Compound, Case, Theory, Remark, "Adsorption energy per O atom as peroxide, relative to the bare film and O2 (negative if favorable) [eV]"
"freestanding ZrO2 membrane with (100) faces and 6 cation layers, derived from the antipolar orthorhombic Pbca polymorph", "Miller indices based on a 10.1 × 5.3 × 5.1 Å unit cell, each surface carrying 1 extra O in peroxide form per 27 Å² cell", r2SCAN on r2SCAN+rVV10 geometries, not checked against measurements; the bare film is only metastable, 0.105